Simulation summary

| Formula | Symmetry | Case | Theory | Remark | Result |
|---|---|---|---|---|---|
| reaction MoHCp(CO)3* → MoHCp(CO)2* + CO* on Mo(110) precovered with 11.4 O per nm² | - | 1.75 nm² cell | optB88-vdW//rev-vdW-DF2 | the same calculation in rev-vdW-DF2 missed its lab check on clean surfaces' barriers; a bond is so stretched that an adsorbate may be little more than its pieces; it may split as it lands; the layer has a lower arrangement that the search missed | activation energy (Ea) relative to the adsorbed reactant state 0.49 eV |
| orthorhombic IrSi (iridium monosilicide) | Pnma | vacancy-mediated migration of W, on Ir's site, paired with a vacancy of Ir, axes b < a < c | DFT-r2SCAN | not checked against measurements; a lower path may be missing; activation energies built on it missed their lab check | migration energy along [010] 3.05 eV; upper-bound migration barrier for diffusion in the (100) plane 3.27 eV; upper bound on the migration barrier for three-dimensional diffusion 3.45 eV; highest transition-state energy among the impurity hops, referenced to the ground-state impurity–vacancy complex 3.05 eV |
| amorphous In-Ga oxide (In:Ga = 1:1) | - | O atom (bonded to 2 In and 1 Ga; 2.90 Å from the defect) at an O vacancy holding one H (charge +1; as H on metal; the missing O was bonded to 2 In and 2 Ga; nearest metals Ga at 2.1 Å, In at 2.2 Å, Ga at 2.4 Å, In at 2.9 Å and In at 3.4 Å) | DFT-r2SCAN | such values missed their lab check; a learned potential made the glass; the structure isn't a minimum in HSE06 | ¹⁷O quadrupolar coupling constant C_Q 5.82 MHz; ηQ 0.40 |
| amorphous ternary oxide containing indium and gallium in a mole ratio of 3 to 1 | - | Ga atom (bonded to 4 O; 3.20 Å from the defect) at two interstitial H from a split H2 (charge 0; as one H on metal and a hydroxyl; the metals nearest to either H are In at 1.9 Å, In at 2.4 Å, Ga at 2.4 Å, In at 2.5 Å and In at 2.9 Å) | HSE06 on r²SCAN geometries | such values missed their lab check; a learned potential made the glass | ⁷¹Ga C_Q 12.5 MHz |